Calculated properties

Task: estimate the LDA result for perovskite (SrTiO3)_4 containing 1 substitutional Ba at Sr positions ((001) film clamped to the lattice of LaNiO3, space group Cmm2, pseudocubic axes a ≤ b) (remark: not checked against measurements; for one orientation of the dopants).
Answer: lattice constant a 3.759 Å, b-axis lattice constant 3.759 Å, cell parameter along the c axis 4.023 Å, V_f.u. 56.84 Å3 and mean bridging-anion bond angle between neighbouring octahedra 168.9 °

Q: What does ωB97M(2)//PBE0-D3(BJ) give for the gas-phase reaction Li(NMe2) → LiH + MeN=CH2 (remark: not checked against measurements; the saddle lies below the separated products)?
A: The enthalpy of activation at 298 K (one step) is 91.9 kJ/mol.

Q: What does r²SCAN+rVV10 give for the band of the antisymmetric Si-H stretch of SiH2 bonded to two Si (one mode per cell) at the reacting site after the step Si2H6(g) → Si2H5* + H* (at the two atoms of one dimer (bare Si and bare Si)) on Si (001) (2×1 phase, H-capped elsewhere) (cell area 2.4 nm²) (remark: the product may have lower forms)?
A: The ⟨d⟩ of the stretching bonds is 1.489 Å and the longitudinal Cartesian force constant between the bonded atoms is 16.3 eV/Å².

Q: What does HSE06 give for a defect pair of an oxygen-on-carbon substitution and an oxygen-on-carbon substitution (OC–OC) in 4H-silicon carbide (P63mc) (lowest-energy structure taken separately for each charge) (remark: not checked against measurements)?
A: The ΔE_f (q = 0) at a hydrostatic volume change ΔV/V_0 = -1.5% is 60 meV, the ΔE_f (q = 0) at a hydrostatic volume change ΔV/V_0 = +1.5% is -67 meV, the change in defect formation energy at -2% biaxial strain in the (001) plane for charge state 0 is 85 meV, the change in defect formation energy at +2% biaxial strain in the (001) plane for charge state 0 is -182 meV, the change in defect formation energy at -1% strain under uniaxial stress along [100] for charge state 0, most favorable orientation is -81 meV and the change in defect formation energy at +1% strain under uniaxial stress along [100] for charge state 0, most favorable orientation is -163 meV.

Task: estimate the r2SCAN result for Al-terminated C2/m CuAl(001) under a thin melt-quenched SiO2 layer (layer of 39 atoms per nm², mean of 2 samples, cut with its top layer 0.22 Å above the next (Al) layer, termination variant 1, 146 Å² surface cell, cell with β = 125°) (remark: not checked against measurements; a learned potential made the layer; the bare face reconstructs in this cell).
Answer: k∥-conserving fraction of electron reflection 0.32 and fraction of electrons reflected into a different band 0.58

Q: What does r²SCAN+rVV10 with HSE06 band edges give for Er on W's site in 2H-WS2 (P63/mmc) (in the growth that favours it most, with chemical potentials relative to the elements of -5.88 eV for Er and -2.68 eV for W) (remark: an unsure finite-size correction; the guest's 4f shell is frozen; not checked against measurements)?
A: The defect formation energy at the valence band maximum (q = -3) is 6.35 eV.

Q: What does PBEsol give for Cu (fcc) sigma-9 (114)[1-10] symmetric tilt boundary containing C (1 solute atom per 1.08 nm²) (remark: only its sign in r2SCAN was checked against measurements; the fracture surfaces are metastable)?
A: The Rice-Wang change in work of separation per solute atom, solute at its most stable site on either fracture surface (negative if embrittling) is -0.50 eV.

Task: estimate the rev-vdW-DF2 result for an adlayer of Me-amd on Si-terminated CoSi2(111) (1.12 nm² cell, Me-amd: N,N'-dimethylacetamidinate).
Answer: work function for an areal density of 0.9 adsorbates per nm² 3.79 eV, q_Bader per adsorbate (average, 0.9 nm⁻²) -0.65 e, work function for an areal density of 1.8 adsorbates per nm² 2.98 eV, q_Bader per adsorbate (average, 1.8 nm⁻²) -0.70 e, work function for an areal density of 2.7 adsorbates per nm² 2.32 eV and q_Bader per adsorbate (average, 2.7 nm⁻²) -0.80 e

Task: estimate the PBEsol on r²SCAN+rVV10 geometries result for a free-standing ZrO2 slab (parent phase: monoclinic P21/c, orientation: (010), cation layers: 6) (oxygen replaced with nitrogen on both faces, 1 × (3 out, 2 in) per face per 27 Å² cell) (remark: not checked against measurements).
Answer: specific surface energy (mean of both faces, relative to the crystal and free NH3 and H2O at 0 K) 4.6 J/m2, E − E_ref (ref.: bulk monoclinic P21/c with isolated NH3 and H2O at 0 K) 1283.7 meV per cation, reaction energy ΔE of the bare slab with NH3, giving off H2O, per 3 O removed and 2 N incorporated (ΔE < 0 favourable) 5.476 eV and absolute value of the vacuum-level discontinuity across the film 0.00 eV

Task: estimate the ωB97M-V//ωB97X-D3(BJ) result for loss of O⁺ from gas-phase MoOCl(NH2)⁺ leaving neutral MoCl(NH2) (remark: not checked against measurements).
Answer: D(0 K) 12.05 eV

Q: What does RPBE//rev-vdW-DF2 give for the bond-breaking step that turns adsorbed CH3NH into adsorbed CH3N plus hydrogen adatom on Al/Rh-terminated RhAl(110) (remark: not checked against measurements)?
A: The reaction energy E_rxn, non-interacting separate adsorbates is -0.15 eV.

Task: estimate the DD-RSH-CAM result for a molybdenum interstitial defect (Mo_i) in YAG (YAG) (remark: a lower state may be missing; this method missed its lab check on levels).
Answer: FWHM at 300 K of the luminescence from electron capture by a centre of charge +4 0.86 eV

Task: estimate the DD-RSH-CAM result for a boron-on-oxygen substitution (BO) in sapphire (alumina) (remark: the host's gap may be too wide).
Answer: transition level ε(3+/2+) measured from the VBM 4.91 eV, transition level ε(3+/2+) measured down from the CBM 5.07 eV, transition level ε(2+/+) measured from the VBM 5.68 eV, transition level ε(2+/+) measured down from the CBM 4.30 eV, transition level ε(-/2-) measured from the VBM 7.43 eV and transition level ε(-/2-) measured down from the CBM 2.55 eV

Task: estimate the ωB97M(2)//PBE0-D3(BJ) result for the gas-phase reaction TaCl4(OEt) → TaHCl4 + MeCHO (remark: not checked against measurements; the saddle lies below the separated products).
Answer: enthalpy of activation at 298 K (one step) 180.0 kJ/mol

Q: What does HSE06 (relaxed in HSE06) give for F on O's site in amorphous In-Ga-Zn oxide (In:Ga:Zn = 2:3:1) (at an O site originally bonded to Ga at 1.84 Å, Ga at 1.85 Å, In at 2.16 Å, Fermi level at the conduction band minimum, against ½F2 and ½O2) (remark: a learned potential made the glass; not checked against measurements; one site in one model)?
A: The defect formation energy E^f[X^q] for q = +1 is -0.06 eV.

Q: What does LAK on r²SCAN geometries give for an O vacancy (charge +1; the missing O was bonded to 1 In, 1 Ga and 2 Zn; nearest metals Zn at 1.9 Å, Ga at 2.0 Å, In at 2.5 Å, Zn at 2.9 Å and Ga at 3.7 Å) in amorphous InGaZnO4 generated with a cooling rate of 3 K/ps (remark: not checked against measurements; a learned potential made the glass; this form is never the stable one in HSE06)?
A: The standard deviation of the full EPR spectrum due to In, Ga and H hyperfine splittings is 127.7 mT, the standard deviation of the complete electron paramagnetic resonance line shape from hyperfine coupling to all indium, gallium and hydrogen nuclei but the single largest contributor is 14.3 mT and the PR_spin (fraction of cell, ≈170 atoms) is 0.032.